{"formula": "P42/nmc-phase HfO2 whose cation sites are 18.8% Dy and whose O sites are 4.69% vacant, the vacancies compensating the dopant", "case": "fully relaxed, single Hf26Dy6O61 SQS", "xc": "HSE06", "remark": "not checked against measurements; the tetragonal cell is distorted, and is tetragonal only on average; nearer to cubic than to tetragonal; 4f levels left out", "calculated electronic band gap (counting any defect levels) [eV]": 5.88}
{"formula": "gas-phase dissociative ionization e⁻ + ZrCl3(OEt) → ZrCl3⁺ + OEt + 2 e⁻", "xc": "PBE0-D3(BJ)//ωB97X-D3(BJ)", "remark": "not checked against measurements; a structure keeps a stray imaginary mode", "reaction threshold energy from thermochemistry at 0 K [eV]": 12.64}
{"formula": "non-crystalline In–Ga–Zn oxide with [In]:[Ga]:[Zn] = 3:1:1", "case": "O atom (bonded to 1 In and 2 Ga; 3.27 Å from the defect) at an O vacancy holding one H (charge -1; as H on metal; the missing O was bonded to 3 In and 1 Ga; nearest metals Ga at 1.4 Å, In at 2.0 Å, In at 2.5 Å, In at 3.6 Å and Ga at 3.9 Å)", "xc": "LAK on r2SCAN geometries", "remark": "such values missed their lab check; a learned potential made the glass; metals trap two of the electrons, and in HSE06 such forms are almost never as stable as charge +1", "¹⁷O C_Q [MHz]": 5.71}
{"formula": "dissociation of CHCHCHCHCH* into CHCHCHCCH* and H* on Si-terminated hexagonal MoSi2(10-11)", "xc": "optB88-vdW//rev-vdW-DF2", "remark": "not checked against measurements", "ΔE of reaction with adsorbates at infinite separation [eV]": -0.10}
{"formula": "monoclinic HfO2(-111) ALD starting surface with 2.3 terminal hydroxyls and 2.3 bridging hydroxyls (OH) per nm²", "case": "reaction O-H* + O-Hf(OMe)3* → (O)2Hf(OMe)2* + MeOH (later ligand exchange; following O-H* + Hf(OMe)4 → O-Hf(OMe)3* + MeOH; the grafted Hf is bonded to two O of the surface), cell cross-section 1.31 nm² parallel to the surface", "xc": "r2SCAN+rVV10", "ZPVE correction to the activation barrier [eV]": -0.07, "ZPE correction to the reaction energy, with separated products as the final state [eV]": -0.05}
{"formula": "gaseous AcOnBu", "case": "name: butyl acetate", "xc": "ωB97M-V without VV10//ωB97X-D3(BJ)", "electric dipole moment [D]": 2.14, "mean electronic polarisability at zero frequency [Å³]": 12.5}
{"formula": "OH-terminated amorphous TiO2 (4.1 OH nm⁻²)", "case": "reaction MoCl5 → MoCl4* + Cl* at a full inhibitor layer of aniline (bound by aniline + OH* → C6H6N* + H2O; 2.7 per nm²), cell footprint 1.46 nm²", "xc": "HSE06-D3(BJ)//r2SCAN+rVV10", "remark": "not checked against measurements; one patch of a glass that a learned potential made", "ΔEr for forming the adsorbed products from the non-interacting reactants [eV]": -2.24}
{"formula": "polar orthorhombic (Pca21) ZrO2 with Sr on 3.12% of the cation sites and compensating vacancies on 1.56% of the O sites", "case": "(001) film at +2% biaxial strain, one quasi-random Zr31SrO63 cell, lowest unconstrained path found for polarization reversal in 32 formula units", "xc": "r2SCAN+rVV10", "transition-state cell volume normalised by the number of cation sites [Å³]": 35.33, "calculated electronic band gap (at the transition state) [eV]": 3.95}
{"formula": "an O vacancy in amorphous In-Zn oxide (In:Zn = 1:2)", "case": "Fermi level at the conduction band minimum, against ½O2", "xc": "HSE06", "remark": "a learned potential made the glass; not checked against measurements", "std. dev. over samples of E_f at the most stable site, charge +2 [eV]": 0.28, "std. dev. over samples of E_f at the most stable site, charge 0 [eV]": 0.25}
{"formula": "beta-Si3N4", "sg": "P63/m", "case": "P on N's site, on the N site with 3 Si neighbours at a mean 1.74 Å, net spin 1 μB at charge -1 and 0 μB at charge -2, in a metastable form at charge -1", "xc": "HISS", "remark": "one charge is never the lowest (negative U); this method missed its lab check", "E(1−/2−) - E_VBM [eV]": 4.35, "E_CBM - E(1−/2−) [eV]": 2.27}
{"formula": "GaInO4Zn", "sg": "P2/m", "case": "Zn on the In site (ZnIn), Ga and Zn ordered in rows, charge 0, spin 1/2, on the In site with 6 O at a mean 2.19 Å, about C2h symmetry, nucleus: Ga with 5 O at 1.87 to 2.17 Å, 3.89 Å from the atom with the most spin, mean of 2 alike", "xc": "HSE06", "remark": "the isotropic part lacks core polarization", "isotropic hyperfine parameter a(⁶⁹Ga) [MHz]": -4.55, "⁶⁹Ga anisotropic hyperfine parameter b (A∥ = a + 2b) [MHz]": -0.11}
{"formula": "gaseous MgCp(SH)", "case": "name: (cyclopentadienyl)(sulfanyl)magnesium", "xc": "binary-encounter-Bethe (BEB) theory on Hartree-Fock orbitals with an ωB97M-V threshold", "remark": "not checked against measurements", "maximum total electron ionization cross section σ_max [Å²]": 17.3, "peak position of the electron-impact ionization cross section [eV]": 66}
{"formula": "B-doped ferromagnetic Ni(100) (one Ni site substituted, 5.2 Å below the surface)", "xc": "r2SCAN+rVV10 on rescaled rev-vdW-DF2 geometries", "remark": "the same calculation in rev-vdW-DF2 missed its lab check on pure metals", "E_sub (B from BH3(g) − 3/2 H2(g), Ni to FM bulk Ni) [eV]": -0.28}
{"formula": "CH3CO(a) → CH3(a) + CO(a) on the molybdenum (321) surface", "xc": "harmonic transition-state theory on rev-vdW-DF2", "remark": "this method missed its lab check on barriers", "log10 of the rate constant of the forward reaction in s⁻¹ at 200 °C": 0.4, "log10 of the rate constant of the forward reaction in s⁻¹ at 300 °C": 2.7, "log10 of the rate constant of the forward reaction in s⁻¹ at 400 °C": 4.4, "log10 kb (s⁻¹ per site, unit coverages) at 300 °C": -2.4}
{"formula": "Ti,C-codoped wurtzite Al0.67Sc0.33N with 2.08% of the cation sites occupied by Ti and 2.08% of the anion sites by C", "case": "fully relaxed, single Al31Sc16TiCN47 SQS", "xc": "r2SCAN+rVV10", "average Born effective charge of N perpendicular to the c axis [e]": -2.78, "mean BEC of N along c [e]": -2.94, "average Born effective charge of C perpendicular to the c axis [e]": -3.05, "mean BEC of C along c [e]": -2.96}
{"formula": "otherwise H-covered 4H-SiC(000-1)", "case": "reaction H(g) + CH3* → CH4(g) (abstraction by a radical) at a surface C atom, a neighbouring C bears H, 0.98 nm² cell", "xc": "r2SCAN+rVV10", "zero-point correction to the barrier height measured from the adsorbed reactants [eV]": 0.04, "zero-point energy of the transition state relative to that of the isolated reactants [eV]": 0.05, "ΔE_ZPE for reactant adsorption before reaction [eV]": 0.02, "change in zero-point energy from isolated reactants to isolated products [eV]": 0.16}
{"formula": "GaLaNi", "sg": "P21/c", "case": "relaxed using the r2SCAN functional, a the shortest axis and c the longest", "xc": "PBEsol + Boltzmann transport with a constant mean free path", "remark": "not checked against measurements", "transverse ordinary magnetoresistance Δρ/ρ0 (three-axis mean, B × mean free path = 100 T·nm) [%]": 3.2, "transverse ordinary magnetoresistance Δρ/ρ0 (three-axis mean, B × mean free path = 1000 T·nm) [%]": 84, "three-axis-averaged longitudinal orbital magnetoresistance at Bλ = 100 T·nm [%]": 1.6, "three-axis-averaged longitudinal orbital magnetoresistance at Bλ = 1000 T·nm [%]": 25}
{"formula": "gas-phase dissociative ionization e⁻ + AlMe3(NH3) → AlMe2(NH3)⁺ + CH3 + 2 e⁻", "xc": "B2GP-PLYP-D3(BJ)//ωB97X-D3(BJ)", "remark": "not checked against measurements", "reaction threshold energy from thermochemistry at 0 K [eV]": 8.45}
{"formula": "gas-phase CF3⁺ formation via e⁻ + SiH3(CF3) → SiH3 + CF3⁺ + 2e⁻", "xc": "ωB97M-V//ωB97X-D3(BJ)", "remark": "not checked against measurements", "reaction threshold energy from thermochemistry at 0 K [eV]": 12.63}
{"formula": "TaCl5/a-Al2O3 (7.2 F nm⁻²)", "case": "adsorbed without dissociation, 0.90/nm²", "xc": "r2SCAN+rVV10", "remark": "one small patch, and a learned potential made the glass; the surface is metastable, as it has a lower form; a bond of the surface opens", "shortest interfacial Cl-Al bond, adsorbate Cl to substrate Al [Å]": 2.19, "shortest interfacial Ta-O bond, adsorbate Ta to substrate O [Å]": 1.86, "maximum change in Ta–Cl bond length upon adsorption [Å]": 0.404}
{"formula": "W on Ga's site near the interface of amorphous Al2O3 on amorphous InGa3Zn2O8", "case": "0.6 Å into the amorphous InGa3Zn2O8 from interface 1", "xc": "HISS", "remark": "one site in one model; shallow levels aren't counted; includes a wider rearrangement of the stack", "equilibrium charge state over the entire bandgap of amorphous InGa3Zn2O8 [e]": 3}
{"formula": "zinc blende GaN with La on 4.17% of the cation sites", "case": "stress-free, one quasi-random Ga46La2N48 cell", "xc": "r2SCAN", "remark": "not checked against measurements", "total energy relative to the wurtzite structure [meV per formula unit]": 20.0}
{"formula": "dangling bond of As3≡Ga• type near the In0.5Ga0.5As(110)/Al2O3 interface", "case": "0.8 Å inside In0.5Ga0.5As from its lower (110) interface with Al2O3 (interface 2)", "xc": "r2SCAN", "remark": "one site in one model; one charge is only metastable; the same calculation in HSE06 failed its lab check on Si and SiC", "(+1/0) charge transition level above the VBM of In0.5Ga0.5As [eV]": 0.91, "(0/-1) charge transition level above the VBM of In0.5Ga0.5As [eV]": 0.99}
{"formula": "gas-phase ion-pair formation e⁻ + BMe2F → BMe2⁺ + F⁻ + e⁻", "xc": "PBE0-D3(BJ)//ωB97X-D3(BJ)", "remark": "not checked against measurements", "reaction threshold energy from thermochemistry at 0 K [eV]": 9.96}